{"formula": "(131)-oriented Zr3HgO surface", "sg": "Cmcm, No. 63", "xc": "r2SCAN+rVV10", "surface energy γ [J/m^2]": 1.9}
{"formula": "(310)-oriented CeCdV2O8 surface", "sg": "I-4m2, No. 119", "xc": "r2SCAN+U", "remark": "may be polar", "surface energy γ [J/m^2]": 0.7}
{"formula": "(311)-oriented PoO2 surface", "sg": "Fm-3m, No. 225", "xc": "DFT (r2SCAN)", "surface energy γ [J/m^2]": 0.6}
{"formula": "CaTa2O6", "sg": "Pbcn", "case": "(311) surface", "xc": "DFT (r2SCAN)", "surface energy γ [J/m^2]": 1.1}
{"formula": "Sr5Ta4O15", "sg": "P-3m1", "case": "(01-12) surface", "xc": "DFT (r2SCAN)", "surface energy γ [J/m^2]": 1.1}
{"formula": "(11-23)-oriented Sr2Cu15Zn2 surface", "sg": "R-3m, No. 166", "xc": "DFT (r2SCAN)", "surface energy γ [J/m^2]": 1.2}
{"formula": "(0001)-oriented Cs2SnGe3O9 surface", "sg": "P63/m, No. 176", "xc": "DFT (r2SCAN)", "remark": "perhaps lowered by a distortion", "surface energy γ [J/m^2]": 1.0}
{"formula": "(102)-oriented CuCd2InS4 surface", "sg": "I-42m, No. 121", "xc": "DFT (r2SCAN)", "surface energy γ [J/m^2]": 0.5}
{"formula": "(121)-oriented orthorhombic CaNbO3 surface", "xc": "DFT-PBEsol", "surface energy γ [J/m^2]": 1.4}
{"formula": "(110)-oriented AlSiCN surface", "sg": "Pmn21, No. 31", "xc": "DFT (r2SCAN)", "surface energy γ [J/m^2]": 2.5}
{"formula": "(11-23)-oriented Ta2Fe3Ge surface", "sg": "P63/mmc, No. 194", "xc": "DFT (r2SCAN)", "surface energy γ [J/m^2]": 2.8}
{"formula": "(311)-oriented Y4IrIn surface", "sg": "F-43m, No. 216", "xc": "DFT (r2SCAN)", "surface energy γ [J/m^2]": 1.2}
{"formula": "(11-22)-oriented Al2BP3O12 surface", "sg": "P63/m, No. 176", "xc": "DFT (r2SCAN)", "surface energy γ [J/m^2]": 1.2}
{"formula": "Sr5Al5Sn", "sg": "P-6m2", "case": "(10-11) surface", "xc": "DFT (r2SCAN)", "surface energy γ [J/m^2]": 0.8}
{"formula": "(001)-oriented Er3B5O12 surface", "sg": "Pmna, No. 53", "xc": "DFT (r2SCAN)", "remark": "may be polar", "surface energy γ [J/m^2]": 2.1}
{"formula": "(100)-oriented Fe8Co2Si surface", "sg": "C2/m, No. 12", "xc": "DFT (r2SCAN)", "surface energy γ [J/m^2]": 2.5}